Simulation summary

HISS predicts that a pair made of an O vacancy defect and a substitutional Ca impurity at the Ga site in monoclinic gallium oxide (O site: 3-fold Ga coordination, mean distance 1.91 Å, Ga site: 6-fold O coordination, mean distance 2.00 Å, net moment 0 μB (q = +1) and 1 μB (q = 0)) (remark: one charge is never the lowest (negative U); one vibration describes it poorly; such values missed their lab check) has a Huang–Rhys factor S for relaxation in charge state +1 from the geometry of charge state 0 of 110, an effective phonon energy ħΩ in charge state +1, along the +1/0 configuration coordinate of 18 meV and an effective phonon energy ħΩ in charge state 0, along the +1/0 configuration coordinate of 25 meV.
HSE gives a pair made of a substitutional S impurity at the O site and a substitutional F impurity at the O site in alpha-quartz silica (space group No. 154) (spin magnetic moments of 1 and 0 μB in charge states 0 and -1, respectively, metastable in charge state -1) (remark: one charge is never the lowest (negative U); one vibration describes it poorly; such values missed their lab check) a Huang–Rhys factor S for relaxation in charge state 0 from the geometry of charge state -1 of 120, an effective phonon energy ħΩ in charge state 0, along the 0/-1 configuration coordinate of 20 meV, a Huang–Rhys factor S for relaxation in charge state -1 from the geometry of charge state 0 of 56, an effective phonon energy ħΩ in charge state -1, along the 0/-1 configuration coordinate of 26 meV and a PL FWHM (0 K, hole capture, initial charge -1) of 0.63 eV.
HISS gives Sb on Y's site in cubic Y2O3 (space group Ia-3) (on the Y site with 6 O neighbours at a mean 2.28 Å, net spin 0 μB at charge -2 and 1 μB at charge -3) (remark: it has rearranged away from the named sites; one charge is never the lowest (negative U); one vibration describes it poorly; from an extrapolated curve; such values missed their lab check) a Huang–Rhys factor S for relaxation in charge state -3 from the geometry of charge state -2 of 98.
r²SCAN predicts that a pair made of a native O interstitial and a native O interstitial in monoclinic IGZO (InGaZnO$_{4}$) (space group No. 10) (cation-ordered structure, total magnetic moment 1 μB for q = +1 and 0 μB for q = 0) (remark: one charge is never the lowest (negative U); the pair isn't bound at some charges; one vibration describes it poorly; one charge would lose its carrier to a band; from an extrapolated curve; such values missed their lab check) has a Huang–Rhys factor S for relaxation in charge state +1 from the geometry of charge state 0 of 24.
HSE predicts that a substitutional Rh impurity at the Hf site in ordered Hf$_{0.5}$Zr$_{0.5}$O$_{2}$ (space group No. 7) (spin magnetic moments of 1 and 0 μB in charge states -2 and -3, respectively, metastable in charge state -3) (remark: a lower electronic state was found; one vibration describes it poorly; such values missed their lab check) has a Huang–Rhys factor S for relaxation in charge state -2 from the geometry of charge state -3 of 46, an effective phonon energy ħΩ in charge state -2, along the -2/-3 configuration coordinate of 24 meV, a Huang–Rhys factor S for relaxation in charge state -3 from the geometry of charge state -2 of 37 and an effective phonon energy ħΩ in charge state -3, along the -2/-3 configuration coordinate of 32 meV.
HISS gives a pair made of a native O interstitial and a H interstitial in c-indium oxide (spin magnetic moments of 0 and 1 μB in charge states +1 and 0, respectively, metastable in charge state +1) (remark: a lower electronic state was found; one charge is never the lowest (negative U); one vibration describes it poorly; from an extrapolated curve; such values missed their lab check) a Huang–Rhys factor S for relaxation in charge state 0 from the geometry of charge state +1 of 130.
HSE gives interstitial O in monoclinic ZrO2 (space group P21/c) (net spin 0 μB at charge 0 and 1 μB at charge -1) (remark: a lower electronic state was found; one charge is never the lowest (negative U); one vibration describes it poorly; such values missed their lab check) a Huang–Rhys factor S for relaxation in charge state 0 from the geometry of charge state -1 of 70, an effective phonon energy ħΩ in charge state 0, along the 0/-1 configuration coordinate of 40 meV and an effective phonon energy ħΩ in charge state -1, along the 0/-1 configuration coordinate of 30 meV.
HSE gives a substitutional S impurity at the O site in hexagonal germanium dioxide (spin magnetic moments of 0 and 1 μB in charge states +2 and +1, respectively, metastable in charge state +2) (remark: the same atoms are lower as another defect; a lower electronic state was found; one vibration describes it poorly; such values missed their lab check) a Huang–Rhys factor S for relaxation in charge state +2 from the geometry of charge state +1 of 67, an effective phonon energy ħΩ in charge state +2, along the +2/+1 configuration coordinate of 34 meV, a Huang–Rhys factor S for relaxation in charge state +1 from the geometry of charge state +2 of 180 and an effective phonon energy ħΩ in charge state +1, along the +2/+1 configuration coordinate of 16 meV.
HISS gives a pair made of a H interstitial and a substitutional Mg impurity at the Hf site in monoclinic hafnium oxide (spin magnetic moments of 1 and 0 μB in charge states -2 and -3, respectively, metastable in charge state -2) (remark: one charge is never the lowest (negative U); the pair isn't bound at some charges; one vibration describes it poorly; such values missed their lab check) a Huang–Rhys factor S for relaxation in charge state -2 from the geometry of charge state -3 of 23, an effective phonon energy ħΩ in charge state -2, along the -2/-3 configuration coordinate of 92 meV, a Huang–Rhys factor S for relaxation in charge state -3 from the geometry of charge state -2 of 68 and an effective phonon energy ħΩ in charge state -3, along the -2/-3 configuration coordinate of 49 meV.
HSE predicts that a substitutional P impurity at the O site in zinc oxide (ZnO) (M$_{tot}$ = 0 μ_B at q = +7, M$_{tot}$ = 1 μ_B at q = +6) (remark: it has rearranged away from the named sites; the same atoms are lower as another defect; an unsure charge correction; one vibration describes it poorly; from an extrapolated curve; such values missed their lab check) has a Huang–Rhys factor S for relaxation in charge state +6 from the geometry of charge state +7 of 48.
HISS gives a native Ga interstitial in gallium phosphide (GaP) (M$_{tot}$ = 0 μ_B at q = +1, M$_{tot}$ = 1 μ_B at q = 0) (remark: one charge is never the lowest (negative U); one vibration describes it poorly; from an extrapolated curve; such values missed their lab check) a Huang–Rhys factor S for relaxation in charge state 0 from the geometry of charge state +1 of 61.
r²SCAN predicts that a pair made of an O interstitial and a N interstitial in silicon (Si) (M$_{tot}$ = 0 μ_B at q = +1, M$_{tot}$ = 1 μ_B at q = 0) (remark: one charge is never the lowest (negative U); one vibration describes it poorly; such values missed their lab check) has a Huang–Rhys factor S for relaxation in charge state +1 from the geometry of charge state 0 of 15, an effective phonon energy ħΩ in charge state +1, along the +1/0 configuration coordinate of 47 meV and an effective phonon energy ħΩ in charge state 0, along the +1/0 configuration coordinate of 23 meV.
r²SCAN predicts that a substitutional Sb impurity at the Zn site in zinc telluride (ZnTe) (M$_{tot}$ = 0 μ_B at q = +1, M$_{tot}$ = 1 μ_B at q = 0) (remark: one vibration describes it poorly; such values missed their lab check) has a Huang–Rhys factor S for relaxation in charge state +1 from the geometry of charge state 0 of 69, an effective phonon energy ħΩ in charge state +1, along the +1/0 configuration coordinate of 9 meV, a Huang–Rhys factor S for relaxation in charge state 0 from the geometry of charge state +1 of 110, an effective phonon energy ħΩ in charge state 0, along the +1/0 configuration coordinate of 6 meV and a PL FWHM (0 K, hole capture, initial charge 0) of 0.09 eV.
HSE predicts that a pair made of a N vacancy defect and a substitutional Si impurity at the Al site in aluminum nitride (AlN) (M$_{tot}$ = 0 μ_B at q = -2, M$_{tot}$ = 1 μ_B at q = -3) (remark: one charge is never the lowest (negative U); one vibration describes it poorly; such values missed their lab check) has a Huang–Rhys factor S for relaxation in charge state -2 from the geometry of charge state -3 of 23, an effective phonon energy ħΩ in charge state -2, along the -2/-3 configuration coordinate of 41 meV, a Huang–Rhys factor S for relaxation in charge state -3 from the geometry of charge state -2 of 28, an effective phonon energy ħΩ in charge state -3, along the -2/-3 configuration coordinate of 35 meV and a PL FWHM (0 K, hole capture, initial charge -3) of 0.40 eV.